RuCp2 adsorbed on bare β-Mo2N(001), coverage 0.69 per nm², intact
functional: r²SCAN+rVV10
remark: partly dissociated, with a bond stretched by over 18%; the surface is metastable, as it has a lower form
maximum change in C–C bond length upon adsorption: 0.089 Å